DFT results

Sc3Ni2Ga3 [P-62m]
functional: r2SCAN
average Bader volume of Sc: 10.9 Å³
average Bader volume of Ni: 18.1 Å³
average Bader volume of Ga: 21.2 Å³